First-principles data

formula, space group, case, theory, E_f [eV]
Cd6SSe5, P31m, "neutral O interstitial, 36-atom cell, from the pure elements", SevenNet-l3i5+D3(BJ) (machine-learned potential), -0.1